According to HSE, the (010) surface of Mg5CdS6 (C2/m) (11.1 Å film) has a computed smallest direct gap of 2.465 eV.
At the HSE12s level, barium hexaboride (311) (Pm-3m) (5.1 Å thick film) shows a computed smallest direct gap of 0.402 eV.
According to DFT-LDA, a two-dimensional crystal of SiAsS (P-1) (2L) has a computed smallest direct gap of 1.881 eV.
According to HISS, Sc3InGaN5 (Imm2) has a computed smallest direct gap of 2.855 eV.
At the HSE12s level, the (001) surface of Ba2TaN3 (C2/c) (19.7 Å film) shows a computed smallest direct gap of 2.852 eV.
According to HSE12, barium chromate (I4_1/amd) has a computed smallest direct gap of 4.493 eV. When BaCrO4 (Pnma) is measured, the band gap is 2.63 eV.
At the HSEsol level, Cs2CuAuCl2Br4 (100) (I4/mmm) (7.5 Å thick film) shows a computed smallest direct gap of 2.045 eV.
At the HSE level, GaAl4PSb4 (Imm2) shows a computed smallest direct gap of 1.145 eV.
According to HISS+SOC, Ba2Se3 (I41md) has a computed smallest direct gap of 1.962 eV.
At the HSE level, the (101) surface of Zr2TiO6 (P42/mnm) (8.5 Å film) shows a computed smallest direct gap of 5.545 eV.
According to HISS, TiWO5 (Cm) has a computed smallest direct gap of 4.212 eV.
According to HSE, the (001) surface of KHSe3 (P-1) (6.3 Å film) has a computed smallest direct gap of 2.410 eV.